Simulation summary

When thermal atomic layer deposition of ScSi on the Sc/Si-terminated ScSi(010) surface (axes c < a < b) using ScCl$_{3}$, followed by SiCl$_{4}$ and then H$_{2}$ (doses: 10 Pa for 2 s then 100 Pa for 10 s then 100 Pa for 10 s, with 5 s purges) is calculated with a mean-field microkinetic model on rev-vdW-DF2 (worse than guessing on published processes) (remark: this model missed its lab check; the model has no silicide that is richer in Si; some by-products' volatility is assumed; saturation is unsure, as dense layers rebuild the surface; no growth of ScSi, with solid ScCl3 favoured; that may be false, as this functional puts deposition too far uphill; growth may be false, as a reactant would probably just condense), the net growth per cycle (GPC) of Sc at 100 °C is 0.00 atoms/nm², the net growth per cycle (GPC) of Si at 100 °C is 0.00 atoms/nm², the net growth per cycle (GPC) of Sc at 200 °C is 0.00 atoms/nm², the net growth per cycle (GPC) of Si at 200 °C is 0.00 atoms/nm², the net growth per cycle (GPC) of Sc at 300 °C is 0.00 atoms/nm² and the net growth per cycle (GPC) of Si at 300 °C is 0.00 atoms/nm².